Computed values

DFT (LDA) predicts that a perovskite BaTiO3 supercell of 8 formula units with 1 Ti replaced by In and 1 H added interstitially (lowest arrangement found, stress-free, space group P1, pseudocubic axes a ≤ b ≤ c, single domain at 0 K and fixed strain) (remark: the same calculation in r2SCAN+rVV10 missed its lab check; seems to include a switch that may be irreversible; the cell is polar, so this may be a frozen ferroelectric's response) has a large-signal permittivity along a over ±1 MV/cm of 181, an electric-field-induced polarisation at 1 MV/cm along the stiffer of the ±a directions of 15.54 μC/cm², a stored energy density at 1 MV/cm along a (stiffer field polarity) of 5.07 J/cm³, an induced polarization along the a axis at 1 MV/cm for the softer field polarity of 16.32 μC/cm² and a W_st (1 MV/cm, E ∥ a, softer sense) of 8.13 J/cm³.